a-InGaZnO<sub>4</sub>, O atom (of a hydroxyl; neighbours Zn at 1.99 Å (which has 5 O), Ga at 2.01 Å (5 O), Zn at 2.25 Å (4 O); H at 0.989 Å; 0.99 Å from the defect) at interstitial H (charge +1; as a hydroxyl; nearest metals Ga at 2.5 Å, Zn at 2.5 Å, Zn at 2.7 Å, Ga at 2.7 Å and Ga at 2.8 Å) by LAK on r²SCAN geometries (remark: such values missed their lab check; a learned potential made the glass; includes a lasting rearrangement of the glass) -> ¹⁷O C_Q -5.06 MHz, electric-field-gradient (EFG) asymmetry η 0.71